Simulation summary

Formula & System & Functional & Remark & Result \\
\hline
a free-standing (100) film of 6 cation layers cut from non-polar orthorhombic (Pbcn) Hf0.5Zr0.5O2 & indexed on a 4.9 × 5.7 × 5.2 Å cell, Hf and Zr in alternate planes, with 1 × (O replaced by 2 F) on each face per 30 Å² cell & HSE06 on r2SCAN+rVV10 geometries & not checked against measurements; the k-mesh can miss a band edge & bulk-referenced electron affinity (average of the two surfaces) 3.19 eV \\
a-InZnO (In:Zn = 1:3) & O atom (bonded to 3 Zn; 3.12 Å from the defect) at interstitial H (charge -1; as a hydroxyl; nearest metals In at 2.5 Å, Zn at 2.5 Å, Zn at 2.6 Å, Zn at 2.6 Å and Zn at 2.7 Å) & LAK on r2SCAN geometries & such values missed their lab check; a learned potential made the glass; it may ionize in a larger cell; metals trap two of the electrons, and in HSE06 such forms are almost never as stable as charge +1; includes a lasting rearrangement of the glass & nuclear quadrupole coupling constant C_Q of ¹⁷O 3.33 MHz \\